Task: estimate the DFT-r2SCAN result for single-layer α-In<sub>2</sub>Se<sub>3</sub> (at -4% biaxial strain, in a form that is polar, but stacked as AbBaC, on the polar form's lattice) (remark: not checked against measurements).
Answer: energy relative to the polar form 12.51 meV per 5-atom cell